Simulation summary

With hybrid DFT (HSE06), we obtain for rock-salt calcium selenide a calculated band-gap energy of 2.95 eV. Measurements on CaSe (Fm-3m) find a band gap of 3.85 eV (NaCl type, single crystal, 2 K, indirect, X conduction band to Gamma valence band).

With DFT (r2SCAN), we obtain for Al₃Ni₂Pt [Fmm2, no. 42] (uniaxial [100] strain of +1.2%) a cell volume per atom of 13.4 A^3/atom.

Calculations on Ta₃Zr₂ [R3̄m, no. 166] with PET-OMat-S (machine-learned potential) yield a modulus of rigidity (Hill average) of 17.46 GPa, an E_VRH of 50.20 GPa, an elastic tensor component C11 of 164.3 GPa, an elastic tensor component C12 of 123.1 GPa, an elastic tensor component C13 of 112.9 GPa and an elastic tensor component C33 of 173.1 GPa.

Calculations on Al₄YN₅ [I4/mmm, no. 139] with PET-OMat-S (machine-learned potential) yield a cell volume per atom of 10.1 A^3/atom.

Calculations on ZnCdF₄ [Cmmm, no. 65] (under 6 GPa pressure) with PBEsol+D3 yield a cell volume per atom of 12.6 A^3/atom.

Calculations on VTiO₄ [Cmmm, no. 65] ((010) in-plane biaxial strain of -0.5%) with PET-OMat-S (machine-learned potential) yield a cell volume per atom of 10.4 A^3/atom.

With DFT (PBE), we obtain for α-nickel monosulfide [P6₃/mmc, no. 194] (uniaxial [11̄00] strain of +1%) a mean density of states in a window of roughly ±0.2 eV centred on E_F of 0.624 states/eV per atom.

With SevenNet-l3i5 (machine-learned potential), we obtain for Rh₃Ge₂Se₂ [R3̄m, no. 166] an elastic tensor component C44 of 27.03 GPa, a ν_H of 0.326, a longitudinal sound velocity v_l (polycrystalline) of 3.691 km s⁻¹, a speed of sound (shear waves, polycrystal) of 1.874 km s⁻¹ and a Debye temperature derived from elastic moduli of 243.2 K.